Simulation summary

Task: estimate the HSE06 result for In4BiSb3 (space group P-43m) (remark: doubtful: it includes the strain energy of another functional's geometry).
Answer: mixing energy relative to InSb and InBi in the F-43m structure 3.857 meV/atom

Task: estimate the SCAN result for tetragonal In2BiSb (space group P-4m2) (remark: doubtful: it includes the strain energy of another functional's geometry).
Answer: mixing energy relative to InSb and InBi in the F-43m structure 5.040 meV/atom